Calculated properties

| Crystal | Symmetry | Case | Functional | Remark | Result |
|---|---|---|---|---|---|
| antipolar o-Hf0.5Zr0.5O2 (Pbca) with 3.12% Mg cation substitution compensated by 1.56% vacancies on the O sublattice | - | clamped to the polar phase's (111) plane at +2% biaxial strain, in its own lowest orientation, one quasi-random Zr16Hf15MgO63 cell | r2SCAN+rVV10 | - | V per cation 34.21 Å^3; in-plane film stress, averaged over the two in-plane directions (tensile > 0) 8.3 GPa |
| transition state 2 of the Si(NH2)3-NHSi(NH2)3 + OH⁻ reaction in water (Si-N cleavage, silicon nitride cluster model) | - | 3 further explicit waters, etchant at 1 mol/L, associative path; at this point: H transfer | ωB97M-V/SMD//B3LYP-D4 | - | Si(central)–N(leaving) Wiberg index 0.69; IAO-derived charge of the silicon center 1.70 e; q_IAO(leaving N) -1.18 e |
| the gas-phase reaction Hf(MeCp)Cl3 → Hf(MeCp)Cl2 + Cl | - | - | a collision-limit estimate on r2SCAN-D4//PBE0-D3(BJ) | not checked against measurements | log₁₀ of the upper-bound high-pressure-limit rate coefficient in s⁻¹ at 200 °C -36.6; log₁₀ of the upper-bound high-pressure-limit rate coefficient in s⁻¹ at 300 °C -27.2; log₁₀ of the upper-bound high-pressure-limit rate coefficient in s⁻¹ at 400 °C -20.7 |
| oxidative addition Ni(PF3)3(g) + HCl(g) → NiHCl(PF3)3(g) | - | - | r2SCAN-D4//ωB97X-D3(BJ) | the same calculation in ωB97M-V missed its lab check on transition metals' reaction enthalpies; the path may end in a higher isomer of the product | Δ_rH(298 K) -53.7 kJ mol⁻¹ |
| paired Al_Hf and V_O at the 180° DW on (100) in o-HfO2 (Pca2_1) | - | with the tetragonal pattern reversed and the polar layers in register, charge +1, defect at (0, 0, 0) and (-0.25, -0.25, 0.25) of the non-polar parent's cell, 3-fold O site, one defect per 51 Å² of wall | PBEsol on r2SCAN+rVV10 geometries | not checked against measurements; uncorrected for its images' field, which can attract the wall | absolute value of the defect energy difference between the two domains 0.003 eV |
| mono-Cl-terminated Si(100)-(2×1) (one Cl bonded to each dimer atom) | - | etch step (*Si)2(*SiCl)GeCl + HCl(g) → (*Si)(*SiCl)GeCl2 + *SiH (HCl breaking the Ge-Si back bond; Ge in place of the reacting Si atom), 1.18 nm² cell | rev-vdW-DF2//r2SCAN+rVV10 | r2SCAN+rVV10 missed its lab check on barriers; a lower path may exist | activation energy from the adsorbed state 1.58 eV; saddle-point energy relative to the separated reactants 1.42 eV; reverse barrier 0.99 eV; largest cumulative energy rise between any state and a later one on the reaction pathway 1.58 eV |
| L12 ScRh3 | - | - | PBEsol | not checked against measurements | specific Sharvin conductance, (001) plane 1.08 ×10¹⁵ S/m²; specific Sharvin conductance, (110) plane 1.04 ×10¹⁵ S/m²; specific Sharvin conductance, (111) plane 1.04 ×10¹⁵ S/m²; average Sharvin conductance per unit area over all plane orientations 1.06 ×10¹⁵ S/m² |
| Sb adatom on a free-standing h-BN monolayer with a 21.8° 5-7 grain boundary with B-B bonds | - | - | rev-vdW-DF2 on r2SCAN+rVV10 geometries | not checked against measurements | energy barrier for penetration through the sheet from above, measured from the landing site 5.91 eV; penetration barrier from below, relative to the landing site 5.91 eV |
| metallic rhodium (Rh) | Fm-3m | O adatom on the (111) surface, unreconstructed, with the A step (close-packed, with a square microfacet), on the vicinal (557) surface with terraces 13.1 Å wide, one O per 8.0 Å of step, with O in the terrace's middle, bonded to 1 Rh of the terrace | PBEsol | - | vertical distance above the unrelaxed terrace plane 1.81 Å; d_min(O-Rh) 1.74 Å |
| aqueous reaction of HF with Zr(OH)3-NHZr(OH)3 (a model cluster for the oxidised surface of zirconium nitride) that breaks the Zr–N bond | - | 3 further explicit waters, etchant at 1 mol/L, a path on which the metal first binds the new group | ωB97M-V/C-PCM//B3LYP-D4 | this method missed its lab check; no saddle was found, so a constrained structure stands in for it; includes the metal's uptake of water; the metal may hold too few waters; forms with a further bridge, which can be much lower, were left out | ΔG(isolated reactants → transition state 2) for cleavage of the Zr–N bond at 25 °C -165.7 kJ mol⁻¹ |
| antipolar orthorhombic (Pbca) Hf0.5Zr0.5O2 with Y on 12.5% of the cation sites and Ta on 12.5% of the cation sites | - | stress-free, one quasi-random Hf12Zr12Y4Ta4O64 cell | r2SCAN+rVV10 | - | effective coordination number around Ta 6.7; mean bond distance of Ta to its bonded neighbours 2.048 Å; effective coordination number around O 3.3; mean bond distance of O to its bonded neighbours 2.135 Å |
| otherwise H-passivated (11-20) surface of 4H-SiC | - | band of the Si-H stretch of SiH3 bonded to C (the higher in wavenumber of 2 such; one mode per cell) at the reacting site after the step SiH4(g) → SiH3* + H* (at two bonded surface atoms (bare Si and bare C)), 1.1 nm² cell | PBEsol | not checked against measurements; the product may have lower forms; rough, from few k-points | integrated IR absorption intensity per cell, summed over both in-plane polarisations 130 km/mol |
| zincblende zinc telluride | - | Co interstitial | r2SCAN+rVV10 | - | QTAIM charge of the Co atom with the defect in the +1 charge state 0.45 e; QTAIM charge of the Co atom with the defect in the 0 charge state 0.11 e; QTAIM charge of the Co atom with the defect in the -2 charge state -0.13 e |
| nickel monoaluminide (NiAl) | Pm-3m | N interstitial migration | r²SCAN | not checked against measurements | migration barrier for 3D diffusion without ZPE correction 0.49 eV; 3D migration energy barrier E_m with zero-point correction 0.47 eV |
| the gas-phase reaction GaH2(hmds) → GaH + SiMe3(NHSiMe3) | - | hmds: bis(trimethylsilyl)amido | transition-state theory on PBE0-D3(BJ) | not checked against measurements | log10 of the high-pressure-limit rate constant in s⁻¹ at 200 °C -12.2; log10 of the high-pressure-limit rate constant in s⁻¹ at 300 °C -7.7; log10 of the high-pressure-limit rate constant in s⁻¹ at 400 °C -4.6 |
| gas-phase reaction ReBr3 → ReBr2 + Br | - | - | r2SCAN-D4//PBE0-D3(BJ) | - | bond-breaking enthalpy at 298 K 277.7 kJ mol⁻¹ |
| CH2C(C)C* on Ru(0001) | - | - | RPBE//rev-vdW-DF2 | the same calculation in rev-vdW-DF2 missed its lab check | E_f (vs. CH4(g), H2(g)) 6.21 eV |
| a-InGaZnO4 at a low density of 5.53 g/cm³ | - | O atom (bonded to 3 Ga; 2.99 Å from the defect) at interstitial H (charge -1; as H on metal; nearest metals Zn at 1.6 Å, Ga at 2.0 Å, Zn at 3.0 Å, Zn at 3.1 Å and In at 3.2 Å) | HSE06 on r2SCAN geometries | such values missed their lab check; a learned potential made the glass; usually not the lowest form at this charge | C_Q (e²qQ/h) of ¹⁷O 5.99 MHz |
| P6_3mc GaN with a substitutional Ge_N concentration of 6.1×10²⁰ cm⁻³ (1.39% of N sites) | - | periodic array of neutral dopants, at the undoped r2SCAN lattice, no spin-orbit coupling | r²SCAN | not checked against measurements | computed shift in bandgap energy from the undoped to the doped crystal (host-like band edges) 0.115 eV |
| an isolated pair of neutral Cs and Au atoms | - | lowest electronic state found, spin-unrestricted | scalar-relativistic LDA | unlike r2SCAN's | number of spin-up minus spin-down electrons with the atoms 0.5 Å apart 0.00 |
| amorphous Zn2SiO4 | - | reaction Si-O + H2O → Si-OH + H-O of one molecule with one Si-O bond, at one 1.62 Å bond picked for a low transition state, with the attacked Si bonded to 4 O, and the leaving O to 1 Si and 2 Zn at angles of 95° and 142° to the bond | r2SCAN+rVV10 | barely checked against measurements; a learned potential made the glass; other bonds change too; probably about 0.2 eV too low, to judge by coupled cluster on molecules; the search is unsure in glasses with a metal; the attacked bond doesn't fully break; includes a lasting rearrangement of the glass | TS energy (relative to the isolated molecule and bare glass) -0.24 eV |
| a Se vacancy with added N near the interface of amorphous HfO2 on monolayer WSe2 | - | 1.6 Å into the monolayer WSe2 from interface 1 | HISS | one site in one model; not checked against measurements | E_b(N) at constant q = 0 (vs. free N atom, E_b > 0 means bound) 6.13 eV; E_b(N) at constant q = -1 (vs. free N atom, E_b > 0 means bound) 6.90 eV; binding energy (positive if bound) relative to a free N atom (Fermi level at the VBM of monolayer WSe2) 6.13 eV; binding energy (positive if bound) relative to a free N atom (Fermi level at mid-gap of monolayer WSe2) 6.76 eV; binding energy (positive if bound) relative to a free N atom (Fermi level at the CBM of monolayer WSe2) 6.81 eV |
| methylated amorphous SiO2 as a model for SiOCH, with 2.8 Si–CH3 nm⁻² and 1.4 OH nm⁻² | - | tricarbonyl(1,3-cyclohexadiene)ruthenium adsorbed on a full inhibitor layer of acetic acid (bound by AcOH + OH* → C2H3O2* + H2O; 0.7 per nm²), 1.45 nm² cell | transition-state theory on optB88-vdW//r2SCAN+rVV10 | not checked against measurements; one patch of a glass that a learned potential made; the slab may have a lower form; with estimated vibrations | lg(k_des/s⁻¹), molecular desorption, T = 150 °C 10.2; lg(k_des/s⁻¹), molecular desorption, T = 250 °C 11.7; lg(k_des/s⁻¹), molecular desorption, T = 350 °C 12.7 |
| bcc Mo(100) under a thin melt-quenched Ru layer | - | layer of 30 atoms per nm², mean of 2 samples, 159 Å² surface cell | PBEsol + Boltzmann transport | the same calculation in r2SCAN missed its lab check; a learned potential made the layer; the bare face reconstructs in this cell; so thin a layer can crystallize, which makes the result depend on the cell | non-specularity 1 − p of electron scattering (0 if specular) 0.862; surface-scattering contribution to the resistivity–thickness product per surface, thick-film limit 10.56 μΩ cm nm |